First-principles data

gas-phase reaction InCl2(OPh) → InCl2 + OPh by a collision-limit estimate on PBE0-D3(BJ) (remark: not checked against measurements) -> log10 of the upper limit to the high-pressure-limit rate constant (s⁻¹) at 200 °C -3.6, log10 of the upper limit to the high-pressure-limit rate constant (s⁻¹) at 300 °C 0.4, log10 of the upper limit to the high-pressure-limit rate constant (s⁻¹) at 400 °C 3.2